Calculated properties

We ran PBEsol on scandium tantalate (I4$_{1}$md) and found that its lowest optical-branch frequency at the BZ center (negative for an imaginary mode) is 91.53 cm⁻¹, its direction-averaged optical dielectric constant is 5.270, its polarization-averaged long-wavelength refractive index is 2.296 and its Δn (n$_{e}$ − n$_{o}$) is 0.085.
We ran HISS on Co2 Hf1 Si2 (I4/mmm) (+3.6% shear strain between [100] and [001]) and found that its lowest optical-branch frequency at the BZ center (negative for an imaginary mode) is 135.4 cm⁻¹.
We ran r²SCAN on rhombohedral Bi (R-3m) (+3% uniaxial strain along [1-100], other dimensions held) and found that its lowest optical-branch frequency at the BZ center (negative for an imaginary mode) is 83.03 cm⁻¹.
We ran PBEsol on Ga1 Nb1 (Cmcm) (-1.5% biaxial strain in the (010) plane) and found that its lowest optical-branch frequency at the BZ center (negative for an imaginary mode) is 90.44 cm⁻¹.